Computed values

silicon, N–vacancy pair, overall spin moment 1 μB when the defect charge is 0, 0 μB when it is -1 by hybrid DFT (HSE06) (remark: the spin is unsure; other motions may carry the capture; the carrier moves to other atoms on the way, and a lower barrier may exist; such barriers missed their lab check, and real ones can be far lower) → Marcus barrier for valence-band hole capture by the -1 charge state 0.25 eV
monoclinic HfO2 (P21/c), N on O's site next to interstitial H, on the O site with 3 Hf neighbours at a mean 2.08 Å, net spin 1 μB at charge +3 and 0 μB at charge +2, in a metastable form at charge +2 by hybrid DFT (HSE06) (remark: one charge is never the lowest (negative U); it has rearranged away from the named sites; the pair isn't bound at some charges; such barriers missed their lab check, and real ones can be far lower) → electron capture barrier from Marcus theory (initial charge state +3) 0.84 eV
α-quartz silica (P3$_2$21), Hg-for-Si substitution, overall spin moment 1 μB when the defect charge is +1, 0 μB when it is 0 by DD-r2SCAN (remark: it has rearranged away from the named sites; the same atoms are lower as another defect; such barriers missed their lab check, and real ones can be far lower) → Marcus barrier for valence-band hole capture by the 0 charge state 0.23 eV